First-principles data

PET-OMAD-S (machine-learned potential) run on YWC2 in Pnma, sulfur-on-carbon substitution (S_C) (next to 2 W), 1/16 substitution finished: energy of substitution = -1.1 eV
LDA run on In2GaAs3 in Pm, sulfur-on-arsenic substitution (S_As) (site 3 of 6), 1/12 substitution (remark: doubtful: it includes the strain energy of another functional's geometry) finished: energy of substitution = -0.3 eV
r²SCAN+rVV10 run on PtAgCu2 in P4/mmm, nickel-on-silver substitution (Ni_Ag), 1/8 substitution finished: energy of substitution = 0.5 eV
r2SCAN run on Pb4SnS4Se in C2, aluminum-on-tin substitution (Al_Sn), 1/5 substitution (remark: doubtful: the cells may differ in a second way, such as a distortion that only some of them made, so their differences needn't come from the stated change) finished: energy of substitution = -0.7 eV
PBEsol run on Ba2CuO3 in Immm, Ge substituting for Cu, 1 in 5 finished: energy of substitution = -1.0 eV
MS0 run on delta-tungsten mononitride, nickel-on-tungsten substitution (Ni_W), 1/18 substitution (remark: doubtful: it includes the strain energy of another functional's geometry) finished: energy of substitution = -1.4 eV
PBEsol run on KAuCdSe2 in P-1, calcium-on-potassium substitution (Ca_K), 1/6 substitution finished: energy of substitution = -0.1 eV
r2SCAN run on chalcopyrite ZnGeP2 in I-42d, Ni substituting for Zn, 1 in 8 finished: energy of substitution = 0.8 eV